PBEsol predicts that CaZn2GaAl (space group C2) has an electronic DOS in a window of about ±0.4 eV centered on the Fermi energy of 0.343 states/eV per atom.
MACE-MPA-0 (machine-learned potential) gives tetragonal W4CuGa (space group No. 97) a mean atomic volume of 15 Å3/atom.